Computed values

La2ScAlO6 (R-3) was studied in DFT (r2SCAN) (remark: doubtful: the cell and its end members may not have kept one structure), where its energy of mixing from LaAlO3 and LaScO3 in the R-3c structure equals 8.333 meV/atom.